DFT results

formula	space group	system	theory	remark	result
unmodified GaN (10-10) surface	-	ordered monolayer of the amine C12H27N (R-NH2 → RNH2*, R = dodecyl), coverage 3.04 molecules nm⁻², 1 per surface cell	rev-vdW-DF2	this kind of calculation missed its lab check; such changes were mostly too negative; protons moved, so the layer isn't quite the equation's product	ΔΦ (vacuum level shift, no band bending) -0.75 eV
adsorbate-free wurtzite-structure ZnO(10-10)	-	ordered monolayer of the sulfonic acid C6H6O3S (R-SO3H → RSO3* + H*, R = phenyl, H* on a surface anion), coverage 3.98 molecules nm⁻², 2 per surface cell	optB88-vdW on rev-vdW-DF2 geometries	this kind of calculation missed its lab check; such changes were mostly too negative	ΔΦ (vacuum level shift, no band bending) -0.80 eV
4H-SiC substrate with its polar faces covered by nitrided SiO<sub>2</sub>	-	C atom (bonded to 1 O at 1.42 Å and 3 Si at 1.89 to 1.95 Å; 3.2 Å from the defect's centre; 0.8 Å into the 4H-SiC from the interface at the C face (000-1) of 4H-SiC) at interstitial H (charge +1; 0.2 Å into the amorphous SiO2 from the interface at the C face (000-1) of 4H-SiC) in a stack	r2SCAN ΔSCF on HSE06 geometries	atoms' shifts narrowly missed their lab check; one small model of the interface	C 1s binding energy shift with respect to the average in the interior of defect-free 4H-SiC 2.86 eV
O-vacancy defect near the interface between Al<sub>2</sub>O<sub>3</sub> and GaN(0001)	-	2.7 Å into amorphous Al<sub>2</sub>O<sub>3</sub> from interface 1 (Ga face, (0001), of GaN)	r²SCAN	one site in one model; one charge is only metastable; includes a wider rearrangement of the stack; the carrier is trapped on other atoms nearby; a lower structure may be missing; the same calculation in HSE06 missed its lab check	thermodynamic charge-state transition energy (+2/+1) from the valence band top of GaN 3.29 eV
HCOOH* → COOH* + H* on Ir(111) precovered with 7.8 Cl/nm²	-	1.03 nm² surface supercell	rev-vdW-DF2	this method missed its lab check on clean surfaces' barriers; the layer rearranges into a higher form than its reference, and a lower one may exist; the search may have missed a lower arrangement of the layer	E<sub>a</sub> from the adsorbed reactant 0.62 eV; reverse E<sub>a</sub> relative to isolated adsorbed products 0.89 eV; E<sub>TS</sub> − E(gas-phase reactant) 0.33 eV
polar Pca2₁ phase of Hf<sub>0.25</sub>Zr<sub>0.75</sub>O<sub>2</sub> with 6.25 cat.% Al and compensating vacancies on 1.56% of O sites	-	zero stress, single Zr<sub>23</sub>Hf<sub>7</sub>Al<sub>2</sub>O<sub>63</sub> SQS, single domain, axis 1 ∥ long axis, axis 3 ∥ P (fluorite reference)	r2SCAN+rVV10	not checked against measurements	elastic stiffness constant C<sub>44</sub> 71 GPa; elastic stiffness constant C<sub>55</sub> 54 GPa; elastic stiffness constant C<sub>66</sub> 97 GPa
pristine (0001) facet of α-phase Al<sub>2</sub>O<sub>3</sub>	-	surface O atom (bonded to Al, and to W of the adsorbate; 0.8 Å above the adsorbate-free surface's top heavy atom) beside intact adsorbed WOCl4, θ = 0.73 nm⁻²	r2SCAN+rVV10	partly dissociated, with a bond stretched by over 18%; at best metastable, as a reacted form is lower; a bond of the surface opens	internuclear distance of the oxygen-aluminum bond 1.88 Å; O–W bond length to the adsorbate 1.81 Å
C<sub>2</sub>H<sub>6</sub>(ads) → C<sub>2</sub>H<sub>5</sub>(ads) + H(ads) on RuAl(110) with mixed Al/Ru termination	-	-	optB88-vdW//rev-vdW-DF2	the same calculation in rev-vdW-DF2 missed its lab check	E<sub>a</sub> from the adsorbed reactant 0.72 eV; E<sub>TS</sub> − E(gas-phase reactant) 0.32 eV
amorphous Ga-Zn oxide (Ga:Zn = 1:5)	-	O atom (bonded to 1 Ga and 3 Zn; 3.16 Å from the defect) at an O vacancy holding one H (charge -1; as H on metal; the missing O was bonded to 1 Ga and 3 Zn; nearest metals Ga at 1.6 Å, Zn at 1.7 Å, Zn at 2.1 Å, Zn at 2.2 Å and Zn at 3.0 Å)	r²SCAN	not checked against measurements; a learned potential made the glass; it may ionize in a larger cell; metals trap two of the electrons, and in HSE06 such forms are almost never as stable as charge +1; without the cell's charged background, about 0.2 eV higher per unit of positive charge; with the core hole its sign may differ	initial-state O 1s binding energy relative to the average for oxygen in the defect-free film 0.07 eV; change in the atom's initial-state O 1s binding energy on introducing the defect -0.39 eV
interstitial O near the interface of HfO2 on Ge(001)	-	1.1 Å into the Ge from interface 1, the upper (001) face of Ge against HfO2, bonded to 2 Ge at charge +2, bonded to 1 Ge + 1 Hf at charge -2	r²SCAN	one site in one model; includes a wider rearrangement of the stack; not converged with the cell's size; the same calculation in HSE06 missed its lab check	E<sub>t</sub> − E<sub>v</sub> (+2/0), Ge 0.13 eV
amorphous SiO<sub>2</sub> terminated with 2.1 OSiMe3 and 2.1 OH per nm²	-	surface Si atom (bonded to O and 2 C, and to C of the adsorbate; 1.8 Å below the adsorbate-free surface's top heavy atom) beside reacted CO (turned into C2H3O (with CH3 from the slab, on Si)), θ = 0.69 nm⁻²	PBEsol ΔSCF on r2SCAN+rVV10 geometries	its lab check passed, but had no case like this; one small patch, and a learned potential made the glass; the surface is metastable, as it has a lower form; other products may be lower	Si 2p3/2 BE (vs. E<sub>vac</sub> of the adsorbate-free surface, one-point calibration to experiment) 105.74 eV; Si 2p3/2 CLS relative to the substrate component -2.38 eV
bare (10-10) β-Si<sub>3</sub>N<sub>4</sub>	-	surface N atom (bonded to 4 Si; 1.9 Å below the adsorbate-free surface's top heavy atom) beside intact adsorbed BCl3, θ = 0.76 nm⁻²	r2SCAN on r2SCAN+rVV10 geometries	at best metastable, as a reacted form is lower; a bond of the surface opens	Bader atomic charge q(N) in the electronic ground state -2.30 e; net Bader charge of the core-ionized nitrogen atom, core-hole charge included -1.75 e
hydroxylated monoclinic ZrO<sub>2</sub>(-111), with 4.5 bridging OH per nm²	-	reaction O-Zr(OMe)3* + H2O → O-Zr(OH)(OMe)2* + MeOH (co-reactant's ligand exchange; following O-H* + Zr(OMe)4 → O-Zr(OMe)3* + MeOH; the grafted Zr is bonded to two O of the surface), 1.33 nm² surface cell	transition-state theory on RPBE//r2SCAN+rVV10	r2SCAN+rVV10 missed its lab check on barriers; a higher saddle may lie on the way; the barrier may be largely the molecule's release from another site	common logarithm of the reaction rate in s⁻¹ per open site under 1 Torr of reactant gas at 200 °C -1.6; common logarithm of the reaction rate in s⁻¹ per open site under 1 Torr of reactant gas at 300 °C -1.0; common logarithm of the reaction rate in s⁻¹ per open site under 1 Torr of reactant gas at 400 °C -0.5; log10(k/s⁻¹) from the adsorbed state at 100 °C 2.9; log10(k/s⁻¹) from the adsorbed state at 200 °C 5.0; log10(k/s⁻¹) from the adsorbed state at 300 °C 6.3
HCOOH* → CHOH* + O* reaction on toluene-precovered (1.1 toluene/nm²) Mo(110)	-	1.75 nm² surface supercell	r2SCAN+rVV10//rev-vdW-DF2	the same calculation in rev-vdW-DF2 missed its lab check on clean surfaces' barriers; the clean surface's cell may differ in width	TS energy shift, covered minus clean surface, gas-referenced 0.11 eV
the reactant complex of the gas-phase ligand exchange RhHF5 + AlH3 → RhH2F4 + AlH2F	-	quartet	ωB97X-D3(BJ)	-	Rh-F bond length (bond that breaks during the reaction) 2.21 Å; Mayer bond order of the reaction's scissile Rh–F bond 0.25; Al-H bond length (bond that breaks during the reaction) 1.67 Å; Mayer bond order of the reaction's scissile Al–H bond 0.70; Rh–H distance (bond formed in the reaction) 3.96 Å; Rh-H MBO (bond formed on reaction) 0.00
O dangling bond (backed by one Ge) with added H near the interface of GeO2 on Ge(110)	-	a-GeO<sub>2</sub> side of interface 1, d = 1.6 Å	HISS	one site in one model; shallow levels aren't counted; a lower structure may be missing	charge state stable for all Fermi levels in the Ge band gap 0.00 e
C on O's site with added H near the interface of amorphous Al2O3 on β-Ga2O3(-201)	-	3.4 Å deep, β-Ga<sub>2</sub>O<sub>3</sub> side of interface 1	TASK	one site in one model; the passivant doesn't stay bonded at the defect; includes a wider rearrangement of the stack; an unsure charge correction; the same calculation in HSE06 missed its lab check	defect transition energy (+5/+3) measured upward from the top of the β-Ga<sub>2</sub>O<sub>3</sub> valence band 1.47 eV
diamond cubic silicon	-	aluminum–gallium complex (Al<sub>Si</sub>–Ga<sub>Si</sub>), N↑ − N↓ equivalent to 0 μB at q = 0 and 1 μB at q = -1	r2SCAN + one-dimensional multiphonon theory with HSE06 coupling	such values missed their lab check badly, and real capture can be far faster	σ<sub>n</sub> (direct multiphonon, 300 K, q = 0) 1.3e-17 cm²
subsurface interstitial O under the Si-terminated C49-TiSi<sub>2</sub>(021) surface	-	axes a < c < b, the most weakly bound atom of an adsorbed layer of 4.9 O atoms/nm² (4 per cell), with the others left on the surface, most stable site 2.37 to 4.73 Å deep	rev-vdW-DF2	the real surface would probably be partly covered by its own adatoms	perpendicular height of oxygen measured from the outermost atoms of the clean surface -5.33 Å; r(O–nearest Si) 1.67 Å; r(O–nearest Ti) 2.06 Å; distance d_O–O to the nearest neighbouring O of the overlayer 6.83 Å; QTAIM charge of O -1.53 e
the reaction Ni(CH2CHCH2)(Cp)* → Ni(CH2CHCH2)* + (Cp)* on Ni/Si-terminated NiSi(111) precovered with 3.5 CH3 per nm²	-	1.16 nm² cell	harmonic transition-state theory on RPBE//rev-vdW-DF2	the layer rearranges into a higher form than its reference, and a lower one may exist; the barrier may be far too high, as the path may not begin at the reactant's lowest pose; may be too fast, as any rise to the separated fragments isn't counted; the reactant is unbound in this method, so this means little	lg(k<sub>fwd</sub>/s⁻¹) at 200 °C 1.4; lg(k<sub>fwd</sub>/s⁻¹) at 300 °C 3.4; lg(k<sub>fwd</sub>/s⁻¹) at 400 °C 4.7
diffusion of subsurface H toward the Si-terminated ZrSi<sub>2</sub>(021) surface	-	axes c < a < b, weakest-bound atom of a 9.8 H atoms/nm² adlayer (6 per cell), others kept on the surface, from its most stable site 2.58–5.16 Å deep to its most stable site within 2.58 Å below the surface	r2SCAN+rVV10 on rescaled rev-vdW-DF2 geometries	not checked against measurements	overall ΔE‡ (no ZPE correction) 0.30 eV
Ge(110) surface with H termination	-	reaction Si2Cl6(g) + H* → SiCl3* + SiHCl3(g) (exchange with a surface group; the two bonds swap partners) at a surface Ge atom, surface cell area 1.36 nm²	RPBE//r2SCAN+rVV10	not checked against measurements	ΔE<sub>ads</sub> before reaction (negative if bound) 0.21 eV; E<sub>rxn</sub> (separated products vs. separated reactants) 0.06 eV; reaction energy ΔE, separated reactants → adsorbed products (before desorption) 0.28 eV; energy of desorption of the gaseous product -0.22 eV
rutile SnO2	P42/mnm	Bi on Sn's site, in its lowest form at each charge	DD-r2SCAN	not checked against measurements	minimum principal component of the elastic dipole tensor, charge state -1, Fermi level at the valence band maximum (positive for expansion) 16.0 eV; middle principal elastic dipole moment at charge -1, Fermi level at VBM (sign convention: positive expands the crystal) 24.4 eV; most positive principal value of the elastic dipole tensor for charge state -1, Fermi level pinned at the VBM (positive for an expansive defect) 26.4 eV
InGaZnO<sub>4</sub> (amorphous, low density, 4.75 g/cm³)	-	Zn atom (neighbours O at 1.92 and 1.94 Å; H at 1.53 Å; nearest metal Zn at 2.87 Å; 1.53 Å from the defect) at an O vacancy with one H 3.0 Å away (charge -1; as H on metal; the missing O was bonded to 2 In and 1 Zn; the metals nearest to the vacant site are In at 1.4 Å, In at 2.4 Å, Zn at 2.6 Å, Ga at 3.1 Å and In at 3.7 Å)	r2SCAN ΔSCF	not checked against measurements; a learned potential made the glass; metals trap two of the electrons, and in HSE06 such forms are almost never as stable as charge +1; without the cell's charged background, about 0.2 eV higher per unit of positive charge	Zn 2p core-level binding energy shift relative to the Zn average in the defect-free film -0.75 eV
amorphous In-Ga-Zn oxide (In:Ga:Zn = 1:1:4)	-	O atom (bonded to 1 Ga and 3 Zn; 3.96 Å from the defect) at an O vacancy with one H 3.8 Å away (charge -1; as H on metal; the missing O was bonded to 1 In, 1 Ga and 2 Zn; the metals nearest to the vacant site are Zn at 1.6 Å, In at 1.6 Å, Zn at 2.1 Å, Zn at 2.4 Å and Ga at 2.9 Å)	r²SCAN	such values missed their lab check; a learned potential made the glass; it may ionize in a larger cell; metals trap two of the electrons, and in HSE06 such forms are almost never as stable as charge +1	¹⁷O NMR quadrupolar coupling parameter C_Q -3.00 MHz; quadrupole asymmetry parameter η 0.62
a CuInP2S6-type monolayer of CuAlP2S6	-	relaxed from a polar start, dipole pointing up	r2SCAN+rVV10	not checked against measurements; another form is lower than the polar one	E<sub>v</sub>(K) vs. top-surface vacuum level -5.902 eV; CBM at Γ vs. vacuum (top surface) -3.252 eV
the transition state of the gas-phase ligand exchange Co(acac)2 + SiCl4 → Co(acac)Cl + SiCl3OC(CH3)(CHC(CH3)(O))	-	quartet path, step 1 of 2; acac: acetylacetonate	ωB97X-D3(BJ)	-	Si–O distance (bond formed in the reaction) 2.40 Å; Si-O MBO (bond formed on reaction) 0.19
Al(N(CH3)2)(dmap) adsorbed on Al-terminated NiAl(100)	-	dmap: 1-dimethylamino-2-propoxide	rev-vdW-DF2	this method missed its lab check	formation energy referenced to solid Al and gas-phase CH<sub>4</sub>, H<sub>2</sub>O, NH<sub>3</sub> and H<sub>2</sub> 2.10 eV
quartz-type germanium dioxide	-	hydrogen interstitial, charge +1, C1 symmetry, local vibrational mode: the highest of 3, mainly a stretch of O-H	r²SCAN	-	fraction of the mode's kinetic energy localized on the defect's H atom 0.94; mode kinetic energy fraction on O at 0.99 Å from the defect's H 0.06; inclination to the c axis of the motion of the hydrogen atom in the defect 81 deg
aqueous [Mn(C2H8N2)2(H2O)2]²⁺	-	octahedral, sextet, ligand bound by 4 amine N; ligand, in any protonation state: ethylenediamine	ωB97M-V/SMD//B3LYP-D4 with no outer waters	-	HOMO eigenvalue -8.394 eV; lowest unoccupied molecular orbital (LUMO) energy (state may be diffuse) 0.610 eV; continuum solvation energy -768.3 kJ mol⁻¹; total dipole moment (COM origin) 2.06 D
gas-phase dissociative electron attachment e⁻ + CrO2Et2 → Cr(O)Et2⁻ + O	-	-	B2GP-PLYP-D3(BJ)//ωB97X-D3(BJ)	not checked against measurements; the double hybrid and the other functionals disagree	thermodynamic threshold energy at 0 K 5.27 eV
the reaction SiH3N(CH3)2* → SiH2N(CH3)2* + H* on Si-terminated IrSi(011) (axes b < a < c) precovered with 5.1 F per nm²	-	1.57 nm² cell	optB88-vdW//rev-vdW-DF2	the same calculation in rev-vdW-DF2 missed its lab check on clean surfaces' barriers; only an estimate, as no saddle converged; the clean surface's value is doubtful	TS energy shift, covered minus clean surface, gas-referenced 0.38 eV